Computed values

Calculations on cleavage through a sheet of Be on Cu sites in the (100) plane of Cu [Fm-3m] (3.92 Be per nm² or 1 per 4 primitive cells of the plane, neutral cell, cut between atomic planes 1.79 Å apart) with RPBE on rescaled r²SCAN geometries (remark: not checked against measurements) yield a rigid ΔW_sep per Be atom (doped minus pure crystal) of 0.31 eV, a maximum traction under rigid separation (estimated at the r2SCAN peak-traction opening) of 19.0 GPa and a relative change in cohesive strength vs. the pure crystal (estimated at the r2SCAN peak-stress separation) of 4.4 %.